compound; case; theory; remark; result
La/Nb co-doped tetragonal HfO2 (P42/nmc) with 6.25% La and 6.25% Nb on the cation sites; clamped to the polar phase's (001) plane at -2% biaxial strain, in its own lowest orientation, one quasi-random Hf28La2Nb2O64 cell; r²SCAN+rVV10; the tetragonal cell is distorted, and is tetragonal only on average; "mean Born effective charge of La 4.27 e; mean Born effective charge of Hf 5.23 e; mean Born effective charge of Nb 6.06 e; mean Born effective charge of O -2.61 e"
tetragonal P42/nmc phase of Hf0.5Zr0.5O2 with La (12.5% of cation sites) and Ge (6.25% of cation sites), charge-balanced by vacancies on 3.12% of the O sublattice; stress-free, one quasi-random Hf13Zr13La4Ge2O62 cell; r²SCAN+rVV10; "the tetragonal cell is distorted, and is tetragonal only on average; the atoms moved further after the cell was relaxed, which leaves some stress"; "mean Born effective charge of La 4.26 e; mean Born effective charge of Hf 5.23 e; mean Born effective charge of Zr 5.28 e; mean Born effective charge of Ge 3.91 e; mean Born effective charge of O -2.61 e"
La-doped monoclinic Hf0.5Zr0.5O2 (P21/c) with La on 12.5% of cation sites and charge-compensating vacancies on 3.12% of O sites; stress-free, one quasi-random Hf14Zr14La4O62 cell; r²SCAN+rVV10; -; "mean Born effective charge of La 4.28 e; mean Born effective charge of Hf 5.14 e; mean Born effective charge of Zr 5.19 e; mean Born effective charge of O -2.61 e"
lanthanum-substituted tetragonal ZrO2 (P42/nmc) with a cation doping level of 12.5%, a compensating vacancy concentration of 3.12% of O sites and sequential dopant filling of adjacent cation layers parallel to (010) of the ferroelectric phase; stress-free, Zr28La4O62 cell; r²SCAN+rVV10; the tetragonal cell is distorted, and is tetragonal only on average; "mean Born effective charge of La 4.26 e; mean Born effective charge of Zr 5.36 e; mean Born effective charge of O -2.70 e"